DFT results

compound; space group; system; functional; remark; result
amorphous InGaZnO4 with 6.9 OH groups/nm²; -; "F atom (in F5W; bonded to W; accepting an H bond from O; one of 4 alike) of the adsorbed product of the step O-H* + WF6 → O-WF5* + HF, at a coverage of 0.86/nm²"; r2SCAN on r2SCAN+rVV10 geometries; "one small patch, and a learned potential made the glass; the surface is metastable, as it has a lower form; the product may have lower forms"; "ground-state QTAIM charge of F -0.66 e; final-state partial charge on F from Bader analysis, including the charge of the core hole 0.03 e; Bader electron gain ΔN of the adsorbate in response to core ionization (overestimates the transferred charge) 0.31; max–min spread in initial-state F 1s chemical shifts among like atoms 0.21 eV"
hydroxylated α-Al2O3(0001), with 15.3 bridging OH per nm²; -; "band of the bend of OH bonded to two Al (the higher in wavenumber of 2 such; one mode per cell) at the reacting site before the step O-H* + SiH3(NSi2H6) → O-SiH3* + disilazane, 1.4 nm² cell"; r2SCAN+rVV10; such values missed their lab check in r2SCAN+rVV10; "ω_harm 924 cm⁻¹; harmonic wavenumber with deuterium substituted for hydrogen 699 cm⁻¹"
Te + Hf system (two neutral atoms in free space); -; lowest-energy state found, separate α and β spatial orbitals; scalar-relativistic LDA; unlike r2SCAN's; excess of α over β electrons at an interatomic distance of 0.4 Å 2
gas-phase reaction RhF3 + H2 → RhHF2 + HF; -; -; r2SCAN-D4//PBE0-D3(BJ); "not checked against measurements; oxidative addition wasn't searched"; apparent enthalpy barrier of the single step at 298 K, relative to infinitely separated reactants 20.4 kJ/mol
amorphous In-Ga-Zn oxide (In:Ga:Zn = 2:3:1); -; O atom (neighbours Ga at 1.96 Å (which has 5 O), In at 2.05 Å (5 O), In at 2.09 Å (6 O)), defect-free, quenched sample 2; HSE06 ΔSCF on r2SCAN geometries; "not checked against measurements; a learned potential made the glass"; XPS chemical shift ΔEb of the O 1s level relative to its mean in the defect-free film -0.74 eV
amorphous indium gallium zinc oxide with an atomic ratio of In:Ga:Zn = 1:3:6; -; "O atom (bonded to 1 Ga and 2 Zn; 3.35 Å from the defect) at interstitial H (charge -1; as a hydroxyl; nearest metals Zn at 2.3 Å, Zn at 2.4 Å, Ga at 2.4 Å, Zn at 2.7 Å and Zn at 2.9 Å)"; r2SCAN; "such values missed their lab check; a learned potential made the glass; metals trap two of the electrons, and in HSE06 such forms are almost never as stable as charge +1"; "oxygen-17 quadrupolar coupling C_Q 4.71 MHz; quadrupole asymmetry parameter η 0.87"
4H-SiC; -; Ge_Si, 4H, Si(h) site, neutral defect, directionally averaged; r2SCAN + T-matrix and Boltzmann transport; this method missed its lab check; "defect concentration nd that lowers κL by 10% at 300 K 5.6e+18 cm^-3; defect concentration nd that lowers κL by 50% at 300 K 1.1e+20 cm^-3"
the reaction CHOH* → COH* + H* on Si-terminated C49-TiSi2(021) (axes a < c < b); -; -; rev-vdW-DF2; -; "length of the breaking C-H bond in the transition state 1.59 Å; magnitude of the TS imaginary frequency with the slab atoms held fixed 1011 cm⁻¹; net adsorbate charge at the transition state from Bader analysis -1.38 e; ZPE difference between transition state and initial state -0.17 eV"
surface-bound H2 on silicon-terminated Mo5Si3(110); -; -; RPBE//rev-vdW-DF2; the same calculation in rev-vdW-DF2 missed its lab check; ΔE_ads (negative for stable adsorption) 0.01 eV
CoSi2; Fm-3m; fluorite-type structure, in shear on (111) along [-1-12], other stresses relaxed; r2SCAN; past the first instability in r2SCAN; "bond length d of the most stretched Si–Si pair at a shear strain of 14% 3.013 Å; bond length d of the most stretched Si–Si pair at a shear strain of 17.5% 3.116 Å; bond length d of the most stretched Si–Si pair at a shear strain of 21% 3.207 Å; bond length d of the most stretched Si–Si pair at a shear strain of 24.5% 3.293 Å; bond length d of the most stretched Si–Si pair at a shear strain of 28% 3.395 Å; bond length d of the most stretched Si–Si pair at a shear strain of 31.5% 3.474 Å"
amorphous HfO2 between TaN(001) electrodes with 4.8 more O per nm²; -; "Ta atom (bonded to 5 N at 1.98 to 2.40 Å and 1 O at 2.23 Å; 2.0 Å from the defect's centre; in the electrode's outer plane) at an O vacancy (2.0 Å into the amorphous HfO2 from the electrode's outer plane) in a stack"; r2SCAN ΔSCF; "atoms' shifts narrowly missed their lab check; one small model of the interface; the stack has a lower, rebuilt form; includes a wider rearrangement of the stack; atoms move off their sites; a lower structure may be missing"; "Ta 4f binding-energy shift from gaseous TaF5 (Fermi-level reference for the solid, vacuum-level reference for the gas) -11.67 eV; EB(Ta 4f) − mean EB(Ta 4f, defect-free electrode interior) 0.19 eV"
Cu; #225; substitutional Ti-Cl pair (both on Cu sites), supercell size: 108 sites; RPBE on rescaled r2SCAN geometries; the same calculation in r2SCAN missed its lab check on indium's pairs in Cu and Ag; Eb of the most stable configuration found (Eb > 0 for attraction) 0.249 eV
Al-Lu compound Al2Lu; #227; Al_Lu; r2SCAN + dilute-defect thermodynamics; not checked against measurements; effective energy of formation of the defect at low temperature, stoichiometric crystal 1.71 eV
isolated slab with 6 metal-atom layers built from bulk ferroelectric Pca21 Hf0.5Zr0.5O2 in the (001) orientation; -; polarization along the c axis, alternating Hf/Zr layers, per 26 Å² surface cell: 3 adsorbed H2O per side, 1 H⁺ moved from the positive to the negative side; one-shot HSE06 on r2SCAN+rVV10 orbitals and geometries; "not checked against measurements; some molecules are loosely bound and turn easily; sensitive to the arrangement of H; the k-mesh can miss a band edge"; "E_vac − E_CBM(bulk) at the positive polar face 1.27 eV; electron affinity from the bulk CBM at the negative polar surface 0.33 eV"
SiH3(NMe2) adsorbed on a free monolayer of h-BN; -; coverage 0.74 per nm², intact; r2SCAN+rVV10; -; smallest interatomic distance between non-bonded adsorbate Si and surface N atoms 3.51 Å
amorphous indium gallium zinc oxide with an atomic ratio of In:Ga:Zn = 5:1:6; -; "O atom (neighbours Zn at 1.95 Å (which has 4 O), Zn at 2.03 Å (4 O), Zn at 2.10 Å (4 O), In at 2.12 Å (4 O); 2.12 Å from the defect) at an O vacancy (charge +2; the missing O was bonded to 2 In and 2 Zn; nearest metals Zn at 2.0 Å, Zn at 2.4 Å, In at 2.4 Å, In at 2.7 Å and Zn at 3.0 Å)"; HSE06 ΔSCF on r2SCAN geometries; "not checked against measurements; a learned potential made the glass; without the cell's charged background, about 0.2 eV higher per unit of positive charge"; XPS chemical shift ΔEb of the O 1s level relative to its mean in the defect-free film 0.39 eV